crystal  space group  case  theory  remark  result
Ag$_{2}$ZrHf  No. 99  -  HSE12  -  bulk elastic modulus 117 GPa
Bi$_{4}$CuNi$_{2}$  No. 11  substitutional gold impurity at the copper site (Au$_{Cu}$), 1 in 4  HISS  -  electronic density of states near the Fermi level (within about 0.4 eV) 0.261 states/eV per atom
Rh$_{3}$S$_{8}$  No. 148  -  PET-MAD-S 1.6 (machine-learned potential)  -  bulk elastic modulus 96 GPa
Al$_{6}$P$_{3}$AsSb$_{2}$  No. 156  substitutional mercury impurity at the aluminum site (Hg$_{Al}$) (site 4 of 6), 1 in 18  r²SCAN  doubtful  energy of substitution 1.34 eV
In$_{3}$Au$_{2}$Mg$_{3}$Ge  No. 8  -  PBEsol  -  avg. distance from Ge to its 4 NNs 2.725 Å; avg. distance from In to its 4 NNs 2.834 Å
CoCrVTa  No. 139  -  PBEsol  -  electronic density of states near the Fermi level (within about 0.4 eV) 0.958 states/eV per atom; near-E$_{F}$ spin polarization 13.19 %; shear modulus (VRH average) 67.05 GPa; VRH Young's modulus 182.3 GPa; maximum spin magnetic moment on a single atom 0.703 μ_B; formation energy referenced to the P4/mmm phases of Ta$_{2}$CrCo and V$_{2}$CrCo 43.25 meV/atom
Li$_{4}$Cs$_{2}$AsSb  No. 25  -  r²SCAN  -  a-axis lattice constant 4.651 Å; unit-cell parameter b 7.315 Å; lattice parameter c 6.940 Å
MnAl5  P21/m  neutral Al interstitial, 36-atom cell, Al-rich  HSE06  doubtful: it includes the strain energy of another functional's geometry  ΔE$_{f}$ 1.50 eV
Sc$_{3}$SbSe$_{2}$  No. 15  substitutional tellurium impurity at the selenium site (Te$_{Se}$) (site 1 of 2), 1 in 12  optB88-vdW  -  electronic density of states near the Fermi level (within about 0.4 eV) 0.591 states/eV per atom
BaSiF$_{6}$ (barium hexafluorosilicate)  No. 225  (001) facet, 12.8 Å film  r2SCAN+D4+SOC  -  ionization energy 8.64 eV
tetragonal Na3CoO2  P4_2/mnm  -  r²SCAN  -  V/N 16.6 Å³/atom
GaNbO4  P2/c  -  PBEsol  -  shear modulus (VRH average) 78.88 GPa; VRH Young's modulus 209.7 GPa; highest Γ-point phonon frequency of the simulation cell 807.9 cm⁻¹; VRH Poisson's ratio 0.329; polycrystalline longitudinal sound velocity 7.230 km/s; transverse elastic wave velocity in the polycrystal 3.651 km/s
RhCrTi$_{2}$  No. 123  (110) facet, 6.4 Å film  PBEsol+DMFT  -  largest lasting magnetic moment of any d shell in the paramagnetic regime 2.835 μ_B; maximum instantaneous local moment of a d shell 3.281 μ_B
Zn$_{2}$Ni$_{3}$Ti  No. 164  (10$\bar{1}$0) facet, 3.5 Å film  LDA  doubtful: it includes the strain energy of another functional's geometry  specific surface energy 2.28 J/m2
NiK$_{2}$Br$_{5}$  No. 107  neutral nickel vacancy (V$_{Ni}$), 32-atom cell  PBEsol+DMFT  -  largest lasting magnetic moment of any d shell in the paramagnetic regime 1.446 μ_B; maximum instantaneous local moment of a d shell 1.633 μ_B
AlPd$_{12}$Mg$_{3}$  No. 123  neutral palladium vacancy (V$_{Pd}$) (site 5 of 5), 32-atom cell, from the pure elements  mBEEF  doubtful: it includes the strain energy of another functional's geometry  ΔE$_{f}$ 1.24 eV